Computed values

Within DFT-r2SCAN, Zr2Ti5Ni2Al [P4/mbm, no. 127] is found to have a minimum titanium–nickel bond distance d_min of 2.43 Å, a minimum titanium–aluminum bond distance d_min of 2.77 Å and a minimum zirconium–nickel bond distance d_min of 2.91 Å.
Within DFT-r2SCAN, NiRh2IrAl4 [R-3m, no. 166] is found to have a theoretical band gap Eg of 0.00 eV.